Simulation summary

crystal & system & method & remark & result \\
\hline
single Hf adatom on uncoated MgO(100) & - & GGA-PBEsol & the same calculation in r2SCAN+rVV10 missed its lab check on barriers; the program warned about an electronic state; assumes that the spin changes freely along the path & hopping diffusion barrier in the easiest direction 0.785 eV \\
non-crystalline GeS$_2$ & reaction Ge-S + HBr → Ge-Br + H-S of one molecule with one Ge-S bond, at a typical Ge–S–Ge linkage of 98°, breaking bond 2.21 Å, target Ge bonded to 4 S, leaving S to 2 Ge & rev-vdW-DF2 on r2SCAN+rVV10 geometries & the same calculation in r2SCAN+rVV10 missed its lab check on reaction energies; a learned potential made the glass; other bonds change too & reaction energy (from the free gas and the empty glass, negative if favourable) -0.09 eV \\
amorphous Ga$_2$O$_3$ (a-Ga$_2$O$_3$) & O atom (bonded to 3 Ga; 3.70 Å from the defect) at an O vacancy (charge 0; the missing O was bonded to 3 Ga; nearest metals Ga at 1.4 Å, Ga at 1.8 Å, Ga at 2.2 Å, Ga at 2.8 Å and Ga at 3.0 Å) & r2SCAN meta-GGA & not checked against measurements; a learned potential made the glass; with the core hole its sign may differ & initial-state O 1s binding-energy shift (relative to its element's mean in the defect-free film) -0.22 eV; initial-state O 1s binding-energy shift (relative to the same atom without the defect) 0.15 eV \\
amorphous In-Ga oxide (In:Ga = 1:5) & O atom (bonded to 3 Ga; 3.64 Å from the defect) at an O vacancy with one H 4.1 Å away (charge +1; as H on metal; the missing O was bonded to 3 Ga; the metals nearest to the vacant site are Ga at 2.2 Å, Ga at 2.6 Å, Ga at 2.9 Å, Ga at 3.1 Å and Ga at 3.1 Å) & HSE06 on r2SCAN geometries & such values missed their lab check; a learned potential made the glass & quadrupole coupling C_Q of ¹⁷O 6.00 MHz \\
reaction Ni(CH2CHCH2)(Cp)* → Ni(Cp)* + CH2CHCH2* on Ni/Si-terminated NiSi(111) precovered with 4.3 I per nm² & in-plane cell area 1.16 nm² & rev-vdW-DF2 & this method missed its lab check on clean surfaces' barriers; the layer rearranges into a higher form than its reference, and a lower one may exist; any barrier to entering the layer is left out & energy of the transition state relative to the gas-phase reactant 0.28 eV \\
Hf-site Zn near the a-HfO$_2$/a-InGa$_3$Zn$_2$O$_8$ interface & z = 5.6 Å into a-HfO$_2$ (z = 0 at interface 2), bonding neighbors: 7 O & HSE06 hybrid DFT & one site in one model; this method missed its lab check & isotropic O-17 hyperfine coupling of the atom with the most spin (charge state +1) -44.6 MHz \\
Pd6 cluster adsorbed on clean RuAl(110) & no reaction with the surface & GGA-PBEsol & the same calculation in r2SCAN+rVV10 missed its lab check & energy of the heaped or upright form less the flat-lying form 1.34 eV \\
O interstitial in amorphous In-Ga-Zn-O (In:Ga:Zn = 2:3:1) & at a site where it relaxes in charge state 0 to a peroxide ion, with O–In bonds of 2.11 and 2.17 Å on one O and 2.12 and 2.12 Å on the other & HISS & a learned potential made the glass; not checked against measurements, and a related check on crystals missed; a single hole may be bound too weakly; one site in one model; includes a lasting rearrangement of the glass; a lower form of another sort isn't counted & effective correlation energy U -0.59 eV \\
A-type lanthanum(III) oxide & Hf substituting for La next to a La vacancy defect, charge +1, spin 1/2, about C1 symmetry, nucleus: La with 7 O at 2.26 to 2.81 Å, 3.35 Å from the atom with the most spin & HSE06 hybrid DFT & a lower, rearranged state exists & net spin on the atom (in its Voronoi cell) 0.004 electrons; net s spin on the atom (in its PAW sphere) 0.001 electrons; net p spin on the atom (in its PAW sphere) 0.004 electrons \\
bilayer of WSiGeN4 (N-Si-N-W-N-Ge-N from the bottom) on WSi2N4 in AbBcBbA BcCaCcB stacking & sites labeled bottom to top, uppercase for anions and lowercase for cations, strained to the same lattice parameter & optB86b-vdW & not checked against measurements & valence band maximum relative to the vacuum above -5.611 eV; conduction band minimum relative to the vacuum above -3.905 eV \\
near-interface V_O, amorphous HfO$_2$ on 1L WS$_2$ & 3.2 Å into the amorphous HfO2 from interface 1, total charge 0, reaction: among the atoms of the O vacancy + H2, a step that breaks Hf-H and forms Hf-H & RPBE & one path at one site in one model; a more direct path may be much lower; a doubtful saddle; no saddle lies above both ends; not checked against measurements & reverse barrier 1.23 eV \\
aminated monoclinic HfO2(001), with 3.8 bridging NH2 and 3.8 bridging OH per nm², after adding 3.8 HF per nm² & one impact of a neutral 25 eV Ar atom, impinging normally, impact parameters 0.12 Å (F, 0.3 Å above the top) and 1.94 Å (Hf, 0.8 Å below the top), slab 0 K & r2SCAN molecular dynamics & not checked against measurements; one trajectory, not a mean & exit angle of the reflected Ar (from the normal) 16 degrees; scattering angle of the reflected Ar (from its incident direction) 164 degrees \\